First-principles data

- Ba4TeSe2S (space group Imma), (001) surface plane, Ba2TeSe-terminated, with Ba2SeS beneath, from the bulk band edges: HSE06 ionization potential 5.1 eV
- LuYO3 (space group C2), (11-1) surface plane, O-terminated, with YO, O and 2 Y beneath, from the bulk band edges: r²SCAN ionization potential 5.0 eV
- AgCuCdSiS4 (space group I-4), (001) surface plane, terminated by Ag (out of AgCu), with 2 S beneath, from the bulk band edges: r²SCAN ionization potential 4.9 eV
- AlSiSe3 (space group P-31m), (10-13) surface, ending in Se over Se, half a plane of Si, Se, Al, Se and Se, from the bulk band edges: HSE06 ionization potential 6.4 eV
- Sr2TmSbO6 (space group P2_1/c), (10-1) surface plane, O-terminated, with O and O beneath, from the bulk band edges: HSE06 (remark: 4f levels left out) ionization potential 7.2 eV
- Zn2AlO2N (space group Cmc2_1), (310) surface plane, ZnO-terminated, with ZnAlON beneath, from the bulk band edges: r²SCAN ionization potential 6.4 eV
- ZrVF6 (space group Fm-3m), (100) surface plane, terminated by half a layer of F, with ZrVF4, 2 F and ZrVF4 beneath, from the bulk band edges: r2SCAN+U ionization potential 5.2 eV
- ZrSeS2 (space group P2_1/m), (102) surface plane, terminated by half a layer of S, with half a layer of S, Zr, half a layer of S, Se, Se, half a layer of S and Zr beneath, from the bulk band edges: r2SCAN+rVV10 ionization potential 5.4 eV
- β-SbO2 (space group C2/c), (11-1) surface plane, terminated by O (out of SbO), with Sb (out of SbO) and O beneath, from the bulk band edges: HSE06 ionization potential 6.9 eV
- BaCaGa4O8 (space group Imm2), (110) surface plane, terminated by half a layer of Ba, with GaO beneath, from the bulk band edges: HSE06 ionization potential 7.4 eV
- Cs2WS4 (space group Pnma), (101) surface, ending in 2 S over Cs, from the bulk band edges: r2SCAN+rVV10 ionization potential 5.7 eV
- Ba3CaSb2O9 (space group C2/c), (001) surface plane, terminated by half a layer of Ca, with O beneath, from the bulk band edges: HSE06 ionization potential 5.0 eV
- Na3BS3 (space group C2/c), (001) surface plane, terminated by half a layer of Na, with BS3 beneath, from the bulk band edges: HSE06 ionization potential 4.5 eV
- CrTe3 (space group P2_1/c), (100) surface plane, Te-terminated, with 2 Te beneath, from the bulk band edges: HSE06 ionization potential 5.4 eV
- AgHg2BS4 (space group Pmn2_1), (110) surface plane, BS-terminated, with S beneath, from the bulk band edges: HSE06 ionization potential 6.4 eV
- KMnO4 (space group Pnma), (001) surface plane, O-terminated, with O and K beneath, from the bulk band edges: HSE06 ionization potential 8.6 eV
- AgOCN (space group P2_1/m), (001) surface plane, O-terminated, with C and N beneath, from the bulk band edges: HSE06 ionization potential 8.3 eV
- BaTiO3 (space group P6_3/mmc), (10-11) surface plane, terminated by BaO2 (out of BaO3), with Ba beneath, from the bulk band edges: HSE06 ionization potential 5.2 eV
- TlHgAsS3 (space group Cmce), (110) surface plane, Tl-terminated, with S and 2 S beneath, from the bulk band edges: r2SCAN+rVV10 ionization potential 5.5 eV
- Gd2WO6 (space group P2_12_12_1), (001) surface plane, O-terminated, with O, O and W beneath, from the bulk band edges: HSE06 ionization potential 8.7 eV
- Cs4PbO4 (space group P2_1/c), (101) surface plane, terminated by 2 O, with O beneath, from the bulk band edges: HSE06 ionization potential 4.4 eV
- Cs2Zn(N3)4 (space group Pca21), (100) surface, ending in Cs over 3 N, from the bulk band edges: r²SCAN ionization potential 4.6 eV
- CdInPSe (space group R3m), (11-20) surface plane, CdInPSe-terminated, with CdInPSe beneath, from the bulk band edges: r2SCAN+rVV10 ionization potential 5.7 eV
- Ag3PO4 (space group C2/c), (11-1) surface plane, terminated by half a layer of Ag, with O beneath, from the bulk band edges: HSE06 ionization potential 6.5 eV